Computed values

[r2SCAN meta-GGA] Ag3Ge [Pmma], no spin: volume = 19.0 Å³/atom
[r2SCAN meta-GGA] W3MoReC5 [Pm]: volume = 10.3 Å³/atom
[r2SCAN meta-GGA] Al2ZrTi2Si2O13 [P312]: volume = 11.3 Å³/atom
[r2SCAN meta-GGA] DySc2Ru2Ir [P4/mmm]: volume = 17.3 Å³/atom
[r2SCAN meta-GGA] ordered MgCuSn0.5Ge0.5 [P-4m2]: volume = 18.3 Å³/atom
[r2SCAN meta-GGA] Ag3In2O4 [P-3m1]: volume = 15.2 Å³/atom
[r2SCAN+rVV10] GeBrCl2 [P4/mmm]: volume = 30.2 Å³/atom
[r2SCAN+U] Ni5Mn3O12 [R-3]: volume = 9.4 Å³/atom
[vdW-DF3-opt2] NbTeS4 [Cmc21]: volume = 22.9 Å³/atom
[r2SCAN meta-GGA] Mn3Ge [Cmcm]: volume = 15.0 Å³/atom
[DFT (PBEsol)] HfRuP [P-62m]: volume = 14.7 Å³/atom
[r2SCAN meta-GGA] Na2BiSbSe4 [P21/m]: volume = 26.5 Å³/atom